Simulation summary

Crystal & Symmetry & System & Theory & a-axis length [angstrom] & Lattice parameter c [angstrom] & D$_{calc}$ [g/cm3] & Average distance from each atom to its closest neighbor [angstrom] & avg. NN distance at the Pd site (14 neighbors) [angstrom] \\
\hline
PdNi7Si4 & P-3m1 & at 5 GPa & DFT-PBE & 3.905 & 10.16 & 7.792 & 2.336 & 2.657 \\